1. amorphous SiO2 with 4.1 OH/nm², band of the antisymmetric deformation of SiH3 bonded to O (2 modes per cell) at the reacting site before the step O-H* + O-SiH3* → (O)2SiH2* + H2 (earlier: SiH3(NiPr2) binds at O-H and loses NiPr2 as HNiPr2), 1.5 nm² cell: rev-vdW-DF2 (remark: such values missed their lab check in r2SCAN+rVV10; one small patch, and a learned potential made the glass) intensity-weighted mean harmonic frequency 928 cm-1
2. α-aluminium oxide (space group R-3c), hydrogen interstitial (H_i), charge -1, no free-carrier scattering, 1e20 defects/cm³, averaged over directions: HSE06 (partly with r2SCAN force constants) + T-matrix and Boltzmann transport (remark: the same calculation in r2SCAN missed its lab check on dopants that give free carriers; the defect's scattering is probably a little low) lattice thermal conductivity κL at 300 K with the defect modeled as a massless force-constant perturbation 32.2 W/m-K
3. Mo(110) surface with a 1/2 ML (2×1) oxygen overlayer in threefold sites, B atom (in BCl2; bonded to 2 Cl, and to O of the surface) of reacted BCl3 (split into BCl2 (on Mo and O) and Cl (on Mo)), coverage 0.89 per nm²: RPBE ΔSCF on r2SCAN+rVV10 geometries (remark: not checked against measurements; other products may be lower) XPS chemical shift of B 1s vs. B bonded to 3 Cl in BCl3(g) (adsorbate-free surface work function added) -3.03 eV
4. free pair of neutral sodium and chlorine atoms, lowest electronic state found, classical scattering by the repulsive part of the potential, by centre-of-mass energy: scalar-relativistic LDA (remark: not checked against measurements) MTCS at 100 eV 2.54 Å², MTCS at 300 eV 1.38 Å², MTCS at 1000 eV 0.643 Å², MTCS at 3000 eV 0.256 Å²